Formula & Symmetry & Case & Method & Remark & Result & lab value \\
\hline
Cu3N & Pm-3m & Ir substituting for Cu, 1 in 24 & PBEsol+SOC & doubtful & net μ$_{spin}$ per cell 0.341 μ_B; highest spin moment of any atom 0.194 μ_B; largest absolute orbital contribution to an atom's magnetic moment 0.093 μ_B & - \\
MnIn2SnO6 & R3 & neutral H interstitial, 40-atom cell, from the pure elements & HSE06 & doubtful: it includes the strain energy of another functional's geometry & energy of formation 1.2 eV & - \\
tetragonal TiPd$_{3}$ & No. 139 & (100) slab, 5.8 Å slab & GGA-PBEsol & - & DOS near E$_{F}$ (about ±0.2 eV) 0.891 states/eV per atom & - \\
tetragonal TaPdZn$_{2}$ & No. 123 & (110) slab, 6.1 Å slab & r²SCAN & - & surface energy σ 1.9 J m⁻² & - \\
SrNi2Si & Pmmn & - & HSE06 & doubtful: it includes the strain energy of another functional's geometry & ΔE$_{f}$ -0.5 eV atom⁻¹ & - \\
monoclinic AgAs$_{2}$ & No. 14 & (001) slab, 15.4 Å slab & rev-vdW-DF2 & doubtful: it includes the strain energy of another functional's geometry & surface energy σ 0.9 J m⁻² & - \\
rhombohedral GeSi$_{6}$C & No. 160 & (11$\bar{2}$0) slab, 7.4 Å slab & HSE06 & doubtful: it includes the strain energy of another functional's geometry & surface energy σ 1.4 J m⁻² & - \\
monoclinic NbWS$_{3}$Se & No. 6 & 2D sheet, 2-layer & optB88-vdW & - & DOS near E$_{F}$ (about ±0.2 eV) 0.462 states/eV per atom & - \\
monoclinic Sc$_{2}$Ga$_{3}$AlN$_{6}$ & No. 12 & (100) slab, 13.6 Å slab & HISS+SOC & - & ionization potential 4.9 eV & - \\
antiperovskite Sr3NSb & Pm-3m & - & r²SCAN & - & bulk modulus K 50 GPa & - \\
stannite-type Cu$_{2}$CdSiTe$_{4}$ & - & Ga-for-Cu substitution (Ga$_{Cu}$), site fraction 1/8 & r²SCAN & doubtful & net μ$_{spin}$ per cell 0.370 μ_B; highest spin moment of any atom 0.077 μ_B & - \\
monoclinic InGaSe$_{3}$ & No. 11 & 2D sheet, 4-layer & GAM & - & calculated band-gap energy 1.2 eV & - \\
Ba2SrZn2Ga2 & R-3m & neutral Ba vacancy, 28-atom cell, from the pure elements & MS1 & doubtful: it includes the strain energy of another functional's geometry & energy of formation 1.9 eV & - \\
Th3P4-type Th$_{3}$As$_{4}$ & - & Y-for-Th substitution (Y$_{Th}$), site fraction 1/12 & r²SCAN & - & lattice parameter along the a axis 8.884 Å; ⟨d$_{NN}$⟩ (dopant site, 8-fold coordination) 3.072 Å; relative change in volume per atom -0.703 % & - \\
CeCoSb2 & P4/nmm & (100) surface, 6.5 Å film & r²SCAN & doubtful & net magnetization 0.4 μB/atom & - \\
monoclinic La$_{3}$IrPt & No. 12 & - & GGA-PBEsol & - & DOS near E$_{F}$ (about ±0.4 eV) 0.753 states/eV per atom & - \\
tetragonal NbMo$_{4}$Cr & No. 123 & (110) slab, 8.8 Å slab & r²SCAN+rVV10 & - & vacuum work function 4.7 eV & - \\
In2Ga4PAs5 & P3m1 & - & optB86b-vdW & doubtful: it includes the strain energy of another functional's geometry & ΔE$_{f}$ -0.2 eV atom⁻¹ & - \\
monoclinic RhNbSe$_{2}$Te$_{2}$ & No. 6 & 2D sheet, 2-layer & r²SCAN+D3(BJ) & - & average nearest-neighbour interatomic distance 2.577 Å; thickness between the outermost atoms 10.15 Å; average interlayer spacing 6.499 Å & - \\
monoclinic Sn$_{3}$Se$_{3}$S & No. 11 & - & rVV10 & - & min. optical phonon freq. at Γ (imag. as negative) 27.82 cm-1 & - \\
monoclinic IrSi & No. 14 & - & rev-vdW-DF2 & - & DOS near E$_{F}$ (about ±0.2 eV) 0.108 states/eV per atom & - \\
monoclinic K$_{3}$TaNb$_{2}$O$_{9}$ & No. 6 & - & GGA-PBEsol & - & calculated largest energy gap near the Fermi level 1.929 eV; calculated energy gap between occupied and unoccupied states 1.929 eV & - \\
Sc4AgAuHgAl & C2/m & - & PET-MAD-S 1.6 (machine-learned potential) & - & v$_{t}$ (polycrystal) 2.197 km/s; Θ$_{D}$ (elastic) 268.9 K & - \\
Si & P2221 & - & HSE06 & - & calculated largest energy gap near the Fermi level 1.439 eV; calculated energy gap between occupied and unoccupied states 1.439 eV & Si (cubic, Fd-3m): band gap = 1.11 eV \\